## SnGaSr2 (P2_1/m, monoclinic)
r2SCAN results
C44: 32.1 GPa
C55: 21.9 GPa
C66: 26.9 GPa
C15: -2.3 GPa
C25: 0.8 GPa
C35: 0.8 GPa

## K2B4O9H4 (Pbcn, orthorhombic)
r2SCAN results
C44: 6.4 GPa
C55: 18.6 GPa
C66: 22.9 GPa

## Bi2ErO4Cl (P4/mmm, tetragonal)
r2SCAN results
C11: 185 GPa
C12: 101 GPa
C13: 32.2 GPa
C33: 92.0 GPa
C44: 24.8 GPa
C66: 95.9 GPa

## ZnAuTi4C2 (P-6m2, hexagonal)
r2SCAN results
C11: 287 GPa
C12: 99.7 GPa
C13: 75.7 GPa
C33: 269 GPa
C44: 60.2 GPa

## IrZr4C2 (Cmcm, orthorhombic)
r2SCAN results
C44: 92.5 GPa
C55: 110 GPa
C66: 128 GPa

## CoIr6Zn (C2/m)
r2SCAN results
C11: 530 GPa
C12: 230 GPa
C13: 177 GPa
C22: 467 GPa
C23: 233 GPa
C33: 519 GPa

## Ga3AgCa2 (Cm, monoclinic)
r2SCAN results
C46: 10.5 GPa

## VLaON (P4/nmm, tetragonal)
r2SCAN results
C11: 237 GPa
C12: 115 GPa
C13: 76.9 GPa
C33: 187 GPa
C44: 16.9 GPa
C66: 94.2 GPa